DFT results

r2SCAN on HSE06 geometries run on diamond cubic Si (space group Fd-3m), In on Si's site next to Zn on Si's site, charge 0, spin 1/2, about Cs symmetry, nucleus: Si with 4 Si at 2.36 to 2.37 Å, 3.82 Å from the atom with the most spin, mean of 2 alike (remark: the cell is far too small for this state) finished: net spin on the atom (in its Voronoi cell) = 0.015 electrons